Computed values

We ran r²SCAN on Pd2InPb3 (Fmm2) and found that its density of states within about 0.4 eV of the Fermi energy is 0.404 states/eV per atom and its E_mix (ref. PdIn2 and PdPb2, both I4/mcm) is 9.617 meV per atom.
We ran rev-vdW-DF2 on Ta3NbV2C6 (P3m1) and found that its density of states within about 0.4 eV of the Fermi energy is 0.414 states/eV per atom.
We ran TM on Ni_{Ir} (next to 12 Ir) in RuIr (P-6m2) (x_Ni = 6.25%) and found that its density of states within about 0.4 eV of the Fermi energy is 0.972 states/eV per atom.
We ran vdW-DF3-opt2 on In_{Sn} (site 1 of 4) in Sn2Si3 (Cm) (1 of 12 replaced) and found that its density of states within about 0.4 eV of the Fermi energy is 0.100 states/eV per atom.
When a neutral N interstitial in Ca8PdAu5 (I-4) (28-atom cell) is calculated with optB86b-vdW, the density of states within about 0.4 eV of the Fermi energy is 0.523 states/eV per atom.
When neutral Hf_{Nb} (next to 4 C and 2 N) in Hf4Nb2C3N3 (P2/m) (24-atom supercell) is calculated with r2SCAN+SOC, the density of states within about 0.4 eV of the Fermi energy is 0.276 states/eV per atom.
When C substituting for N (site 1 of 2) in Al5N4As (Cm) (1 in 12) is calculated with TM, the density of states within about 0.4 eV of the Fermi energy is 0.048 states/eV per atom.
We ran HSE06 on As_{Ge} in Sc5Ge2Te2 (Cmce) (1 of 8 replaced) and found that its density of states within about 0.4 eV of the Fermi energy is 0.635 states/eV per atom.
When Co2NiAl (R3m) is calculated with r²SCAN, the density of states within about 0.4 eV of the Fermi energy is 0.759 states/eV per atom, the spin polarisation of the electronic states near the Fermi level is -52.02 % and the largest atomic spin magnetic moment is 1.976 μB.
We ran HSE06 on La4YSe5 (I4/mmm) and found that its density of states within about 0.4 eV of the Fermi energy is 0.434 states/eV per atom.
We ran PBEsol on ZrInSb2 (Amm2) and found that its density of states within about 0.4 eV of the Fermi energy is 0.365 states/eV per atom.
When ScV4Al8 (I4/mmm) is calculated with TM, the density of states within about 0.4 eV of the Fermi energy is 0.681 states/eV per atom.
When neutral Pd_{Cu} (next to 4 Cu and 8 Pt) in Pt2PdCu3 (P4/mmm) (54-atom supercell) is calculated with r²SCAN, the density of states within about 0.4 eV of the Fermi energy is 0.951 states/eV per atom.
When N substituting for C in V4ZnGeC2 (P-6m2) (1 in 8) is calculated with r²SCAN, the density of states within about 0.4 eV of the Fermi energy is 0.637 states/eV per atom.
When L21 VNi2Al is calculated with HSE06, the density of states within about 0.4 eV of the Fermi energy is 0.512 states/eV per atom.
When P_{O} in La5Sn3O (P6_3/mcm) (1 of 4 replaced) is calculated with PBEsol, the density of states within about 0.4 eV of the Fermi energy is 0.734 states/eV per atom.
We ran vdW-DF-cx on V2Fe3S4 (Cm) and found that its density of states within about 0.4 eV of the Fermi energy is 0.789 states/eV per atom, its spin polarisation of the electronic states near the Fermi level is -15.47 % and its largest atomic spin magnetic moment is 1.899 μB.
When Se_{Te} in Sc4CuTe (P2_1/m) (1 of 4 replaced) is calculated with PBEsol, the density of states within about 0.4 eV of the Fermi energy is 1.105 states/eV per atom.
We ran r²SCAN on neutral Y_{Cu} in YScCu (I4mm) (27-atom supercell) and found that its density of states within about 0.4 eV of the Fermi energy is 1.044 states/eV per atom.
When Zn_{Ni} (site 3 of 5) in Ni12Sn3Bi (P4/mmm) (x_Zn = 2.08%) is calculated with r²SCAN, the density of states within about 0.4 eV of the Fermi energy is 0.607 states/eV per atom.
We ran LDA on neutral Vac_{Si} (next to 4 Ge, 1 Mo, 1 Si and 4 W) in WMoGeSi3 (P4/mmm) (48-atom supercell) and found that its density of states within about 0.4 eV of the Fermi energy is 0.273 states/eV per atom.
When RhIn5 (I4/mcm) is calculated with HSE06, the density of states within about 0.4 eV of the Fermi energy is 0.361 states/eV per atom.
When Sb_{S} in arsenic monosulfide (C2/m) (1 of 24 replaced) is calculated with r2SCAN+D3(BJ), the density of states within about 0.4 eV of the Fermi energy is 0.082 states/eV per atom.
We ran r²SCAN on a neutral F interstitial in MgNi2O4 (C2/m) (28-atom cell) and found that its density of states within about 0.4 eV of the Fermi energy is 0.160 states/eV per atom, its spin polarisation of the electronic states near the Fermi level is 98.88 %, its net magnetic moment of the simulation cell (spin only) is 7 μB and its largest atomic spin magnetic moment is 0.901 μB.
When S_{O} in WTlOBr4 (P-1) (1 of 4 replaced) is calculated with HSE06, the density of states within about 0.4 eV of the Fermi energy is 0.336 states/eV per atom.
When neutral Mo_{Si} (next to 10 Mo) in Mo10Si5P (C2) (32-atom supercell) is calculated with LDA, the density of states within about 0.4 eV of the Fermi energy is 0.685 states/eV per atom.
We ran PBEsol on O_{N} (site 1 of 2) in Hf8C3As2N3 (P-3m1) (x_O = 16.7%) and found that its density of states within about 0.4 eV of the Fermi energy is 0.251 states/eV per atom.
We ran optB88-vdW on HfZn3Ga3 (R-3m) and found that its density of states within about 0.4 eV of the Fermi energy is 0.278 states/eV per atom.
When a neutral Ta vacancy in TaIr3Al2 (P4/mmm) (24-atom cell) is calculated with PBEsol, the density of states within about 0.4 eV of the Fermi energy is 0.399 states/eV per atom.
We ran PBEsol on Mo substituting for In in φ-AgIn2 (I4/mcm) (1 in 16) and found that its density of states within about 0.4 eV of the Fermi energy is 0.479 states/eV per atom, its spin polarisation of the electronic states near the Fermi level is -0.99 %, its net magnetic moment of the simulation cell (spin only) is 0.829 μB and its largest atomic spin magnetic moment is 0.686 μB.
We ran r²SCAN on O_{N} (site 3 of 3) in WMo4N5 (P-6m2) (1 of 20 replaced) and found that its density of states within about 0.4 eV of the Fermi energy is 0.521 states/eV per atom.
When neutral Vac_{Ag} in NiAgIn4 (P4/mmm) (24-atom supercell) is calculated with PBEsol, the density of states within about 0.4 eV of the Fermi energy is 0.441 states/eV per atom.